Formula; System; Functional; Remark; Result
pristine Ru(0001); "reaction HfCl4 → HfCl3* + Cl* at a full inhibitor layer of butylphosphonic acid (bound by BuPO3H2 → PC4H10O3* + ½ H2; 5.7 per nm²), less one molecule per cell,, 1.57 nm² supercell, gas pressure 10 Pa"; transition-state theory on optB88-vdW//r2SCAN+rVV10; "not checked against measurements; from a constrained structure, not a true saddle; the inhibitors move aside, over an unknown barrier; the reference layer relaxed to a lower form; the top may be a constrained point on the way into the layer; with estimated vibrations"; "log10 of net reaction events per site per second at 150 °C, disregarding competing reactions -18.1; log10 of net reaction events per site per second at 250 °C, disregarding competing reactions -14.6; log10 of net reaction events per site per second at 350 °C, disregarding competing reactions -12.1"
non-crystalline SiO₂ with 4.1 surface OH groups per square nanometer; "reaction O-H* + MoO2Cl2 → O-MoO2Cl* + HCl at a full inhibitor layer of pivalic acid (bound by tBuCOOH + OH* → C5H9O2* + H2O; 2.8 per nm²), 1.45 nm² supercell, gas pressure 10 Pa"; transition-state theory on ωB97M-V//r2SCAN+rVV10; "not checked against measurements; one patch of a glass that a learned potential made; the slab has a lower form; with estimated vibrations"; "log10 of net reaction events per site per second at 250 °C, disregarding competing reactions -0.5; log10 of net reaction events per site per second at 400 °C, disregarding competing reactions -0.6; log10 of net reaction events per site per second at 550 °C, disregarding competing reactions -0.6"
a-Si₃N₄ with 4.3 NH₂/nm² and 4.3 NH/nm²; "reaction [C4H6O2]H* + RuO4 → [C4H6O2]ORuO2(OH)* at a full inhibitor layer of butanoic acid (bound by nPrCOOH + NH2* → C4H7O2* + NH3; 4.3 per nm²), 1.16 nm² supercell, gas pressure 10 Pa"; transition-state theory on HSE06-D3(BJ)//r2SCAN+rVV10; "not checked against measurements; its edge-sharing tetrahedra may be unusually reactive; its electronic state is in doubt; one patch of a glass that a learned potential made; the slab has a lower form; with estimated vibrations"; "log10 of net reaction events per site per second at 150 °C, disregarding competing reactions -4.8; log10 of net reaction events per site per second at 250 °C, disregarding competing reactions -3.7; log10 of net reaction events per site per second at 350 °C, disregarding competing reactions -2.9"
pristine Cu(111); "reaction C6H6N* + H2 → aniline + H* at a full inhibitor layer of aniline (bound by aniline → C6H6N* + ½ H2; 5.4 per nm²), 1.48 nm² supercell, gas pressure 10 Pa"; transition-state theory on optB88-vdW//r2SCAN+rVV10; "r2SCAN+rVV10 missed its lab check on layers' densities and losses; a higher saddle may lie on the way; the loss may only thin the layer"; "log10 of net reaction events per site per second at 150 °C, disregarding competing reactions -5.4; log10 of net reaction events per site per second at 250 °C, disregarding competing reactions -3.9; log10 of net reaction events per site per second at 350 °C, disregarding competing reactions -2.9; log10 of net reaction events per site per second at 450 °C, disregarding competing reactions -2.1"
non-crystalline Al₂O₃ with 7.2 surface OH groups per square nanometer; "reaction O-H* + MoOCl4 → O-MoOCl3* + HCl at a full inhibitor layer of acetylacetone (enol) (bound by Hacac + OH* → C5H7O2* + H2O; 3.6 per nm²), less one molecule per cell,, 1.11 nm² supercell, gas pressure 10 Pa"; transition-state theory on HSE06-D3(BJ)//r2SCAN+rVV10; "not checked against measurements; from a constrained structure, not a true saddle; its electronic state is in doubt; one patch of a glass that a learned potential made; the slab has a lower form; with estimated vibrations"; "log10 of net reaction events per site per second at 250 °C, disregarding competing reactions 4.1; log10 of net reaction events per site per second at 400 °C, disregarding competing reactions 3.8; log10 of net reaction events per site per second at 550 °C, disregarding competing reactions 3.2"
bare W(110); "reaction Ru(EtCp)2 → C14H17Ru* + H* (by C-H scission; Ru(EtCp)2 = bis(ethylcyclopentadienyl)ruthenium) at a full inhibitor layer of 3-hexyne (bound by hexyne → C6H9* + ½ H2; 3.4 per nm²), 1.48 nm² cell, gas at 10 Pa"; transition-state theory on r2SCAN+rVV10; "not checked against measurements; an unconfirmed saddle; assumes that the H is carried off; with estimated vibrations"; "log10 of net reaction events per site per second at 150 °C, disregarding competing reactions -13.0; log10 of net reaction events per site per second at 250 °C, disregarding competing reactions -10.9; log10 of net reaction events per site per second at 350 °C, disregarding competing reactions -9.4"
pristine Mo(110); "reaction [O]* + MoCl5 → Cl* + [O]MoCl4 at a full inhibitor layer of CF3COOH (bound by CF3COOH → C2OF3* + O* + ½ H2; 3.9 per nm²), 1.54 nm² supercell, gas pressure 10 Pa"; transition-state theory on rev-vdW-DF2//r2SCAN+rVV10; "not checked against measurements; with estimated vibrations"; "log10 of net reaction events per site per second at 250 °C, disregarding competing reactions -2.7; log10 of net reaction events per site per second at 400 °C, disregarding competing reactions -2.3; log10 of net reaction events per site per second at 550 °C, disregarding competing reactions -2.1"
non-crystalline HfO₂ with 6.7 surface OH groups per square nanometer; "reaction O-H* + MoO2Cl2 → O-MoO2Cl* + HCl at a full inhibitor layer of butylphosphonic acid (bound by BuPO3H2 + OH* → PC4H10O3* + H2O; 3.3 per nm²), less one molecule per cell,, 1.19 nm² supercell, gas pressure 10 Pa"; transition-state theory on optB88-vdW//r2SCAN+rVV10; "not checked against measurements; one patch of a glass that a learned potential made; with estimated vibrations"; "log10 of net reaction events per site per second at 250 °C, disregarding competing reactions 1.3; log10 of net reaction events per site per second at 400 °C, disregarding competing reactions 0.7; log10 of net reaction events per site per second at 550 °C, disregarding competing reactions 0.4"
amorphous WO₃ surface bearing 4.1 OH groups per square nanometer, a model of the native oxide on W metal; "reaction [C4H9O3P]H* + Ru(EtCp)2 → [C4H9O3P]Ru(EtCp)* + EtCpH (Ru(EtCp)2 = bis(ethylcyclopentadienyl)ruthenium) at a full inhibitor layer of butylphosphonic acid (bound by BuPO3H2 + OH* → PC4H10O3* + H2O; 1.4 per nm²), 1.46 nm² supercell, gas pressure 10 Pa"; transition-state theory on r2SCAN+rVV10; "not checked against measurements; its electronic state is in doubt; may be too low, as electrons probably enter the slab's coarsely sampled conduction band; one patch of a glass that a learned potential made; with estimated vibrations"; "log10 of net reaction events per site per second at 150 °C, disregarding competing reactions -19.9; log10 of net reaction events per site per second at 250 °C, disregarding competing reactions -16.2; log10 of net reaction events per site per second at 350 °C, disregarding competing reactions -13.8"
hydroxylated m-ZrO₂(1̄11), bridging OH coverage 4.5 nm⁻²; reaction O-H* + HfCpCl3 → O-Hf(C5H5)Cl2* + HCl (HfCpCl3 = trichloro(cyclopentadienyl)hafnium), 1.33 nm² supercell, gas pressure 10 Pa; transition-state theory on ωB97M-V//r2SCAN+rVV10; "r2SCAN+rVV10 missed its lab check on sticking probabilities; a higher saddle may lie on the way; an unconfirmed saddle; an upper limit; includes a rearrangement of the surface; with estimated vibrations"; "log10 of net reaction events per site per second at 150 °C, disregarding competing reactions -7.4; log10 of net reaction events per site per second at 250 °C, disregarding competing reactions -3.7; log10 of net reaction events per site per second at 350 °C, disregarding competing reactions -1.1; log10 of net reaction events per site per second at 450 °C, disregarding competing reactions 0.8"
non-crystalline TiO₂ with 4.1 surface OH groups per square nanometer; "reaction O-H* + Ti(NMe2)4 → O-Ti(NMe2)3* + HNMe2 (Ti(NMe2)4 = tetrakis(dimethylamido)titanium) at a full inhibitor layer of bis(dimethylamino)dimethylsilane (bound by SiMe2(NMe2)2 + H* → SiC4H12N* + C2H7N; 2.0 per nm²), less one molecule per cell,, 1.46 nm² supercell, gas pressure 10 Pa"; transition-state theory on optB88-vdW//r2SCAN+rVV10; "not checked against measurements; an unconfirmed saddle; one patch of a glass that a learned potential made; with estimated vibrations"; "log10 of net reaction events per site per second at 150 °C, disregarding competing reactions 2.9; log10 of net reaction events per site per second at 250 °C, disregarding competing reactions 0.9; log10 of net reaction events per site per second at 350 °C, disregarding competing reactions -0.4"
2×1-reconstructed Si(100) with both atoms of each dimer terminated by one H apiece; "reaction EtOH → OEt* + H* (by O-H scission, opening one of the surface's Si-Si bonds; EtOH = ethanol), 1.18 nm² supercell, gas pressure 10 Pa"; transition-state theory on HSE06-D3(BJ)//r2SCAN+rVV10; r2SCAN+rVV10 missed its lab check on sticking probabilities; "log10 of net reaction events per site per second at 150 °C, disregarding competing reactions -9.6; log10 of net reaction events per site per second at 250 °C, disregarding competing reactions -7.7; log10 of net reaction events per site per second at 350 °C, disregarding competing reactions -6.4; log10 of net reaction events per site per second at 450 °C, disregarding competing reactions -6.3"
bare TiN(100); "reaction [C4H9O3P]H* + Ru(EtCp)(dmpd) → [C4H9O3P]Ru(EtCp)* + Hdmpd (Ru(EtCp)(dmpd) = (2,4-dimethylpentadienyl)(ethylcyclopentadienyl)ruthenium) at a full inhibitor layer of butylphosphonic acid (bound by BuPO3H2 → PC4H10O3* + ½ H2; 5.6 per nm²), 1.78 nm² cell, gas at 10 Pa"; transition-state theory on optB88-vdW//r2SCAN+rVV10; "not checked against measurements; from a constrained structure, not a true saddle; its electronic state is in doubt; the final products' energy is unknown; with estimated vibrations"; "log10 of net reaction events per site per second at 150 °C, disregarding competing reactions -98.8; log10 of net reaction events per site per second at 250 °C, disregarding competing reactions -80.2; log10 of net reaction events per site per second at 350 °C, disregarding competing reactions -67.5"